Calculated properties

r2SCAN gives FeBe3 (R-3m) a largest local moment of 1.98 μ_B, a net magnetization of 0.61 T, an absolute spin polarisation at the Fermi level of 32 % and a ferromagnetic stabilization energy relative to the lowest competing magnetic order of 36.6 meV per magnetic atom. r2SCAN predicts that TaCrP (P-62m, no. 189) has a largest local moment of 1.69 μ_B, a net magnetization of 0.12 T, an absolute spin polarisation at the Fermi level of 13 % and a ferromagnetic stabilization energy relative to the lowest competing magnetic order of -35 meV per magnetic atom. r²SCAN+U gives NaMnAsO4 (Imma) a largest local moment of 4.27 μ_B, a net magnetization of 0.00 T and a ferromagnetic stabilization energy relative to the lowest competing magnetic order of -20 meV per magnetic atom. r²SCAN+rVV10 gives dicesium uranium hexabromide (I4/mmm, no. 139) (remark: the magnetic order is undecided) a largest local moment of 1.98 μ_B, a net magnetization of 0.00 T and a ferromagnetic stabilization energy relative to the lowest competing magnetic order of 0.0 meV per magnetic atom. r2SCAN gives K2CoPd2S4 (Fmmm, no. 69) a largest local moment of 1.09 μ_B, a net magnetization of 0.00 T and a ferromagnetic stabilization energy relative to the lowest competing magnetic order of -4 meV per magnetic atom. BEEF-vdW gives U2TaC3 (R-3m) a largest local moment of 1.00 μ_B, a net magnetization of 0.00 T, an absolute spin polarisation at the Fermi level of 0.0 % and a ferromagnetic stabilization energy relative to the lowest competing magnetic order of -11 meV per magnetic atom. r²SCAN+U gives Cs4NiO5 (P-1) (remark: the magnetic order is undecided) a largest local moment of 0.82 μ_B. r2SCAN gives Ba2NiCoO6 (P-3m1) a largest local moment of 0.77 μ_B and a net magnetization of 0.00 T. r2SCAN predicts that Sr2FeRuO6 (C2/m, no. 12) has a largest local moment of 3.77 μ_B, a net magnetization of 0.00 T and a ferromagnetic stabilization energy relative to the lowest competing magnetic order of -58 meV per magnetic atom. r2SCAN predicts that La2CuGaO6 (C2/m, no. 12) has a largest local moment of 0.99 μ_B, a net magnetization of 0.00 T and a ferromagnetic stabilization energy relative to the lowest competing magnetic order of -50 meV per magnetic atom. r2SCAN gives LaFeNiAs2 (I-4m2) a largest local moment of 2.63 μ_B, a net magnetization of 0.00 T, an absolute spin polarisation at the Fermi level of 0.0 % and a ferromagnetic stabilization energy relative to the lowest competing magnetic order of -172 meV per magnetic atom. PBE gives Y2CoZn (Fm-3m, no. 225) a largest local moment of 1.00 μ_B, a net magnetization of 0.08 T, an absolute spin polarisation at the Fermi level of 10 % and a ferromagnetic stabilization energy relative to the lowest competing magnetic order of 18 meV per magnetic atom.